the Ir–Ir pair (neutral atoms, isolated) (spin-polarized (unrestricted), lowest state found) was studied in scalar-relativistic r2SCAN, where its net number of unpaired spins at a separation of 1.1 Å equals 2, its net number of unpaired spins at a separation of 1.2 Å equals 0.00, its net number of unpaired spins at a separation of 1.3 Å equals 0.00, its net number of unpaired spins at a separation of 1.4 Å equals 0.00, its net number of unpaired spins at a separation of 1.5 Å equals 0.00 and its net number of unpaired spins at a separation of 1.6 Å equals 0.00.

the SiI3N(CH3)2 adsorbate on a Mo/Si-terminated (110) slab of tetragonal MoSi2 was studied in detailed balance with unit sticking on optB88-vdW//rev-vdW-DF2 (remark: the same calculation in rev-vdW-DF2 missed its lab check on binding energies), where its desorption rate constant at 200 °C, log10(k/s⁻¹) equals -12.1, its desorption rate constant at 300 °C, log10(k/s⁻¹) equals -6.9 and its desorption rate constant at 400 °C, log10(k/s⁻¹) equals -3.2.

Within r2SCAN+rVV10, a single Al adatom on hydroxylated α-Al2O3(0001), with 15.3 bridging OH per nm² (unreacted adsorbed state) (remark: this method missed its lab check) is found to have an adsorption energy relative to the isolated gas-phase atom (positive = exothermic) of 1.32 eV.

Within HSE06 on r2SCAN geometries, a Zn atom (neighbours O at 1.88, 1.88 and 2.01 Å; nearest metal Zn at 2.91 Å; 1.94 Å from the defect) at an O vacancy (charge +2; the missing O was bonded to 1 Ga and 2 Zn; nearest metals Zn at 1.9 Å, Zn at 2.1 Å, Ga at 2.6 Å, Ga at 3.1 Å and Zn at 3.2 Å) in amorphous indium gallium zinc oxide with an atomic ratio of In:Ga:Zn = 1:1:2 (remark: such values missed their lab check; a learned potential made the glass) is found to have a ⁶⁷Zn NMR quadrupolar coupling parameter C_Q of 45.9 MHz and an asymmetry parameter η of the electric field gradient tensor of 0.74.

Within HISS, V_O+H+F near the interface of amorphous Al2O3 on amorphous In3GaZn2O8 (distance from interface 1 into the amorphous Al2O3: 0.4 Å) (remark: one site in one model; a lower structure may be missing; not checked against measurements) is found to have a binding energy (positive if bound) relative to a free H atom and a free F atom (charge +2 before and after) of 7.61 eV, a binding energy (positive if bound) relative to a free H atom and a free F atom (Fermi level at the VBM of amorphous In3GaZn2O8) of 7.61 eV, a binding energy (positive if bound) relative to a free H atom and a free F atom (Fermi level at mid-gap of amorphous In3GaZn2O8) of 7.61 eV and a binding energy (positive if bound) relative to a free H atom and a free F atom (Fermi level at the CBM of amorphous In3GaZn2O8) of 7.61 eV.

Within DFT-PBEsol, the band of the Si-Cl stretch of Cl bonded to Si (mixed with the motion of the slab's own bonds; one mode per cell) at the reacting site before the step Cl* + H* → HCl(g) (at neighbouring atoms of two dimers in one row (Si-Cl and Sn-H)) on otherwise clean Si(001)-2×1 (2.4 nm² cell) (remark: not checked against measurements) is found to have an integrated IR absorption intensity per cell, polarised along the surface normal of 28 km/mol.

Within RPBE, a complex of a Rh vacancy and an Al substitutional in Rh (Fm-3m) (in the lowest-energy configuration along its migration path) (remark: a rival form or path lies close; the same calculation in PBEsol missed its lab check) is found to have a relaxation volume of -4.9 Å3.

dissociative electron attachment to gas-phase IrHF3 yielding H⁻ and IrF3 was studied in B2GP-PLYP-D3(BJ)//ωB97X-D3(BJ) (remark: not checked against measurements), where its thermochemical threshold at 0 K equals 1.94 eV.

Within rev-vdW-DF2//r2SCAN+rVV10, SiCl4 adsorbed on Ge(100)-(2×1), with one SH and one H on each dimer, and every SH on the same side of the row (coverage 0.78 per nm², intact) (remark: not checked against measurements) is found to have an E_ads (negative for stable adsorption) of -0.29 eV.

Within r2SCAN+rVV10, a free-standing (001) film of 2 cation layers cut from non-polar orthorhombic (Pbcn) HfO2 (indexed on a 4.9 × 5.7 × 5.2 Å cell, bare) (remark: not checked against measurements; the film left that phase as it relaxed, and what it became depends on the search) is found to have an average bond length in cation layer 1 from the surface (averaged over both surfaces) of 2.035 Å.

Within r2SCAN+rVV10 on rescaled rev-vdW-DF2 geometries, substitutional As at the Ta site 0.8 Å below the Si-terminated TaSi2(10-12) surface (relaxed As position: off-site) (remark: the same calculation in rev-vdW-DF2 missed its lab check on pure metals) is found to have a formation energy of substitutional As at the Ta site relative to AsH3(g) − 3/2 H2(g) and Ta(s) of 1.01 eV.

Within DFT (LDA), t-phase ZrO2 (space group P42/nmc) with 3.12 cation% Gd and 3.12 cation% Ta (stress-free, Zr30GdTaO64 SQS supercell, one configuration) (remark: not checked against measurements; 4f levels left out) is found to have a computed energy gap (counting any defect levels) of 3.89 eV.

Within DFT-PBEsol, C at the coincidence interface of Cu(111) with C-terminated 3C-SiC(-1-1-1) (area per solute 0.72 nm², supercell with 13:9 surface cells, rotation angle 13.9°, in-plane strains in SiC of -1.4% and -1.4%) (remark: not checked against measurements; an idealized interface, with no sites tried inside the SiC) is found to have an E_seg at the most stable segregation site, relative to an interstitial site in bulk Cu (negative if bound) of -0.15 eV.

Atomic chlorine adsorbed on the (111) surface of Ag (Fm-3m) (Cl adsorbed mid-terrace on unreconstructed vicinal (332), coordinated to 1 terrace Ag, close-packed B-type steps (triangular microfacet), terrace width 13.2 Å, one Cl per 8.6 Å of step) was studied in DFT-PBEsol, where its height relative to the unrelaxed terrace equals 2.29 Å and its nearest Cl–Ag separation equals 2.37 Å.

the reaction Ti(N(CH3)2)4* → Ti(N(CH3)2)3* + N(CH3)2* on Si-terminated C54-TiSi2(111) precovered with 8.8 Si per nm² (A = 1.82 nm²) was studied in harmonic transition-state theory on optB88-vdW//rev-vdW-DF2 (remark: the same calculation in rev-vdW-DF2 missed its lab check on clean surfaces' barriers; the barrier may be far too high, as the path may not begin at the reactant's lowest pose; the search may have missed a lower arrangement of the layer; DFT didn't follow the whole path), where its log10(k_1/s⁻¹), forward step, T = 200 °C equals 6.0, its log10(k_1/s⁻¹), forward step, T = 300 °C equals 7.3, its log10(k_1/s⁻¹), forward step, T = 400 °C equals 8.3 and its log10 of the probability of reaction per surface impingement from the gas at 300 °C equals 0.0.

Within transition-state theory on r2SCAN+rVV10, the reaction Ru(CO)3(tmm·H)* + H2 → RuH(CO)3* + tmm·H2 on O-Ru(CO)3(tmm·H)* on amorphous SiO2 (4.1 OH nm⁻²) formed by chemisorption of Ru(tmm)(CO)3 at a surface O-H site (supercell area 1.45 nm², p_gas = 10 Pa) (remark: not checked against measurements; one patch of a glass that a learned potential made; the slab has a lower form) is found to have a log10 of the net rate per site in s⁻¹ at 150 °C, ignoring competing reactions of -9.9, a log10 of the net rate per site in s⁻¹ at 250 °C, ignoring competing reactions of -7.4, a log10 of the net rate per site in s⁻¹ at 350 °C, ignoring competing reactions of -5.6 and a log10 of the net rate per site in s⁻¹ at 450 °C, ignoring competing reactions of -4.3.